First-principles data

O vacancy decorated with 2 H atoms in the interfacial region of orthorhombic Hf0.5Zr0.5O2(100) on amorphous SiO2, 3.0 Å into the orthorhombic Hf0.5Zr0.5O2 from interface 1
functional: HSE06
remark: one site in one model; the passivant doesn't stay bonded at the defect; a nearby site is lower; a lower state of another sort isn't counted; its depth differs with its charge; this method missed its lab check
Fermi energy, from the orthorhombic Hf0.5Zr0.5O2 VBM, at which charge states +4 and +2 are equally stable: 2.85 eV

O vacancy with 2 N in place of 2 O beside it near the interface of orthorhombic Hf0.5Zr0.5O2(100) on amorphous Al2O3, 0.0 Å into the amorphous Al2O3 from interface 1
functional: HISS
remark: one site in one model; the glass itself may hold the carrier; the defect moves or rebonds away from this site; includes a wider rearrangement of the stack; the same calculation in HSE06 missed its lab check
Fermi energy, from the orthorhombic Hf0.5Zr0.5O2 VBM, at which charge states -1 and -2 are equally stable: 5.88 eV